[optB88-vdW] C6H10Cl4N4Pt in P-1, at 0.5 GPa (remark: doubtful): direction-averaged hole mass mh (harmonic mean) = 5.106 m0
[r²SCAN] tetragonal ordered Mg0.4Hg0.6Te in No. 119, +0.8% (001) biaxial strain: direction-averaged hole mass mh (harmonic mean) = 0.179 m0, elastic strain energy = 0.522 meV per atom, mean biaxial stress (tension positive) = 0.301 GPa
[LDA] monoclinic C7H3F2As in No. 11: direction-averaged hole mass mh (harmonic mean) = 2.875 m0
[r²SCAN] monoclinic Cs4RhO4 in No. 12 (remark: doubtful): direction-averaged hole mass mh (harmonic mean) = 2.731 m0
[r2SCAN+D3(BJ)-ATM] triclinic C10H6Se2 in No. 2, 0.5 GPa: direction-averaged hole mass mh (harmonic mean) = 1.950 m0
[HSE] tetragonal CsHBr2 in No. 140, [110], [001] shear strain component = +2.25% (remark: doubtful): direction-averaged hole mass mh (harmonic mean) = 1.428 m0
[GGA-PBEsol] O3-NaCoO2 in No. 166, -1% uniaxial deformation along [1-100] (remark: doubtful): direction-averaged hole mass mh (harmonic mean) = 4.125 m0
[TASK] orthorhombic Mg5BeNiS8 in No. 71: direction-averaged hole mass mh (harmonic mean) = 0.909 m0
[r2SCAN+D3(BJ)] orthorhombic C2Cl4N3P in No. 63: direction-averaged hole mass mh (harmonic mean) = 1.808 m0
[r²SCAN] tetragonal K2NaGeOF5 in No. 107: direction-averaged hole mass mh (harmonic mean) = 2.581 m0
[BEEF-vdW] cubic H8N2ClF in No. 216, 7.5 GPa: direction-averaged hole mass mh (harmonic mean) = 1.735 m0
[TASK] Hf2ZrGeO8 in C2/m: direction-averaged hole mass mh (harmonic mean) = 2.049 m0